Simulation summary

1. tetragonal calcium wolframate, structure relaxed at the r²SCAN level: r2SCAN with spin-orbit coupling, by independent particles and with the shift to HSE06's gap, where absorption reaches 1 per μm theoretical optical bandgap 5.86 eV